ZnCd2BeTe4 [R3m] by r2SCAN+SOC -> ΔE_f -0.47 eV per atom
Nb2Mg2IBr7 [Cm] by HSE06+D3(BJ) -> volume 25.1 Å³/atom
hafnium germanate (HfGeO4) [Cmmm], +2% (001) biaxial strain by GW (G0W0 from r2SCAN) -> computed lowest direct bandgap 3.613 eV
GaMo6Si [Pm-3] by PET-MAD-S 1.6 (machine-learned potential) (remark: without LO-TO splitting) -> highest-frequency Γ mode without LO–TO splitting 298 1/cm
V3Ti [Fm-3m] by DFT (PBEsol) (remark: without LO-TO splitting) -> highest-frequency Γ mode without LO–TO splitting 247 1/cm
Zn6Ir [Fm-3m] by DFT (PBEsol) -> lowest optical phonon frequency at Γ (imaginary shown as negative) 60.76 1/cm, electron-phonon coupling constant λ 0.524, conduction-electron mean free path at room temperature 5.424 nm
AlB2P2As [I-4m2] by PET-OMat-S (machine-learned potential) -> lowest optical phonon frequency at Γ (imaginary shown as negative) 158.8 1/cm, average lattice thermal conductivity at room temperature 119.8 W/m·K, κ_ph(300 K) perpendicular to the c axis 144.0 W/m·K, directionally averaged lattice thermal conductivity at room temperature without isotope scattering 122.0 W/m·K
PtLaSi [I4_1md], -1% (001) biaxial strain by DFT (PBEsol) (remark: without LO-TO splitting) -> highest-frequency Γ mode without LO–TO splitting 344 1/cm
L12 Rh3V, +1.2% strain applied along the [001] axis by r2SCAN meta-GGA -> lowest optical phonon frequency at Γ (imaginary shown as negative) 116.7 1/cm
Ga2BAlN3Sb [Pm], on the lattice of Ga2BAlN3As by PBEsol+D3(BJ) -> computed bandgap energy 0.00 eV
Al5Ru3 [P-6m2] by PET-OMat-S (machine-learned potential) -> ΔE_f -0.33 eV per atom
Cu5Pt [P2/m] by HSE06 hybrid DFT -> volume 12.5 Å³/atom
GaTaSeCl4 [C2] by HSE06 hybrid DFT -> computed bandgap energy 2.51 eV
Cu2Ba [Cmmm] by HSEsol -> volume 24.4 Å³/atom
NbSc2LiO6 [R3], +4.5% (0001) biaxial strain by DFT-LDA -> strain energy 42.66 meV atom⁻¹, mean in-plane normal stress in the tension-positive convention 13.17 GPa
gallium sesquiselenide (Ga2Se3) [Pnma] by r2SCAN+rVV10 -> ΔE_f -0.59 eV per atom [measured: Ga2Se3 (cubic, F-43m): formation enthalpy = -408.8 kJ/mol, or -0.8474 eV/atom (298 K)]
SnInSc4C2 [P-6m2] by SevenNet-l3i5 (machine-learned potential) -> elastic stiffness constant C44 50.51 GPa, Poisson's ratio (Hill) 0.268, polycrystalline longitudinal sound velocity 5.579 km/s, S-wave velocity of the polycrystalline material 3.141 km/s, Debye characteristic temperature from elastic data 392.4 K
VYS4 [P-1] by HSE06+D3 (remark: without LO-TO splitting) -> highest-frequency Γ mode without LO–TO splitting 550 1/cm
Mo5Ta3 [Amm2] by DFT-LDA -> computed bandgap energy 0.00 eV
HfSSe [P3m1], -1% (0001) biaxial strain by rVV10 -> strain energy 2.249 meV atom⁻¹, mean in-plane normal stress in the tension-positive convention -1.512 GPa
Cd3ZnS2Te2 [P3m1], at 1.5 GPa by LAK -> computed lowest direct bandgap 0.767 eV
palmierite-type Nb2Ba3O8 [R-3m], -1.6% (0001) biaxial strain by SevenNet-l3i5 (machine-learned potential) -> strain energy 2.496 meV atom⁻¹, mean in-plane normal stress in the tension-positive convention -1.395 GPa
strontium metatantalate (SrTa2O6) [C2/m], +2.4% shear deformation between [100] and [010] by r2SCAN meta-GGA (remark: without LO-TO splitting) -> highest-frequency Γ mode without LO–TO splitting 859 1/cm
TiAs2O6F2 [P-3m1] by rVV10 -> volume 14.2 Å³/atom